Computed values

## PaPtFeO6 [P-31c]
r²SCAN+U results
field gradient Vzz (Fe): 0.57 ×10²¹ V/m²
field gradient's asymmetry (Fe): 0.00
field gradient Vzz (O): 13.0 ×10²¹ V/m²
field gradient's asymmetry (O): 0.42
quadrupole coupling size (O): 8.05 MHz
highest NQR line (O): 2.34 MHz

## Tl2RbCsBr8 [I-4]
r²SCAN+rVV10 results
bulk modulus: 13 GPa

## V3NiP2 [Pm]
r²SCAN results
nearest neighbours (Ni–P): 2.20 Å
nearest neighbours (V–P): 2.33 Å

## MgCu2Ag [Pmmn]
r²SCAN results
interband ε2 (0.5 eV): 46
interband ε2 (0.75 eV): 32
interband ε2 (1 eV): 35
interband ε2 (1.25 eV): 22
interband ε2 (1.5 eV): 14
interband ε2 (2 eV): 4.5

## NH4NiPO4·H2O [Pmn21]
r²SCAN+U+rVV10 results
largest spin moment within a sphere: 1.72 μB
best other order less best altermagnet: -1.1 meV per magnetic atom

## BiSnAg2 [P4/mmm]
r²SCAN results
interband ε2 (3 eV): 14
interband ε2 (5 eV): 3.9

## MgAuAs [P63/mmc]
r²SCAN results
states at Fermi level with spin-orbit coupling: 0.10 per eV per atom

## Li8As2Po [Immm]
r²SCAN results
energy of formation: -0.84 eV per atom